Simulation summary

crystal, space group, case, functional, remark, result
ZnSe, -, "Sn atom occupying a Zn lattice site (Sn_Zn), charge +2, no free-carrier scattering, 1e20 defects/cm³", r2SCAN + T-matrix and Boltzmann transport, this method missed its lab check on dopants that give free carriers; the defect's scattering is probably a little low; the change in the bonds probably reaches beyond the atoms calculated, "lattice thermal conductivity suppression (1 − κL/κL,0) at 300 K 20 %; Δ(1/κ) at 300 K 14 m K/kW"
wurtzite Al0.75Sc0.25N with Hf on 6.25% of the cation sites and compensating vacancies on 2.08% of the cation sites, -, "(0001) film at 0% biaxial strain, one quasi-random Al32Sc12Hf3N48 cell", r2SCAN+rVV10, this method missed its lab check, kt² 20.3 %
Cl substituting for Co at the coincidence interface of Si-terminated CoSi2(111) with N-terminated wurtzite AlN(000-1), -, "one solute atom per 1.10 nm², matched at 9:13 surface cells, rotated by 13.9°, AlN strained by 0.7% and 0.7%", r²SCAN, "not checked against measurements; an idealized interface, with no sites tried inside the AlN; the conductor would break within itself first", substitutional-solute segregation energy to the CoSi2 fracture surface from bulk CoSi2 (negative for favorable segregation) -4.14 eV
Si(100)-(2×1):H with one H per dimer atom, -, "reaction RuCpEt(CO)2 → Ru(C5H5)(CO)2* + Et* (opening one of the surface's Si-Si bonds; RuCpEt(CO)2 = dicarbonyl(cyclopentadienyl)(ethyl)ruthenium), 1.18 nm² cell", r2SCAN+rVV10, not checked against measurements, reaction energy from the separated reactants to the adsorbed products -1.31 eV
surface reaction SiH2N(CH3)2_ads → SiHN(CH3)2_ads + H_ads on C54-type TiSi2(131) terminated by both Si and Ti atoms (axis convention a < b < c), -, -, rev-vdW-DF2, -, breaking Si-H bond distance at the TS 3.18 Å; magnitude of the imaginary frequency at the transition state in the rigid-slab approximation 201 cm^-1; net Bader charge on the adsorbate in the activated complex -0.67 e; ZPVE correction to the forward barrier height -0.10 eV
c-In2O3, -, "Cu atom occupying an In lattice site (Cu_In), charge +1, spin 3/2, on the In site with 6 O at a mean 2.18 Å, about C1 symmetry, nucleus: O with 1 Cu at 2.07 Å and 3 In at 2.18 to 2.26 Å, 2.07 Å from the atom with the most spin", HSE06, the ground state is unsure, ¹⁷O A-tensor eigenvalue of smallest magnitude -4.15 MHz; intermediate-magnitude principal value of the ¹⁷O hyperfine tensor -14.1 MHz; ¹⁷O HFC principal value Aii (greatest in magnitude) -33.6 MHz; core-polarisation term of the isotropic ¹⁷O HFCC 11.0 MHz
monoclinic HfO2, "P21/c, No. 14", "S atom occupying an O lattice site (S_O), threefold O site, neutral, S relaxed off the site, 1e20 defects/cm³, 300 K, relaxation-time approximation", r2SCAN + T-matrix and Boltzmann transport, this method missed its lab check; the host's anharmonic force constants fit less well than usual, frequency below which phonons contribute 50% of κL 2.1 THz; phonon mean-free-path threshold below which 50% of heat conduction occurs 40 nm
octafluorocyclobutane adsorbed on α-cristobalite SiO2(101) with 4.9 single silanols per nm², -, "coverage 0.61 per nm², intact", HSE06-D3//r2SCAN+rVV10, the same calculation in r2SCAN+rVV10 missed its lab check, adsorption energy (negative if bound) -0.34 eV